First-principles data

## Zr4FeNiBi2 (Pm)
DFT (r2SCAN) results
density of states within about 0.2 eV of the Fermi level: 0.704 states/eV per atom

## Al₃Fe₄Ge (P4/mmm, tetragonal)
optB86b-vdW results
remark: doubtful: it includes the strain energy of another functional's geometry
formation energy: -0.30 eV per atom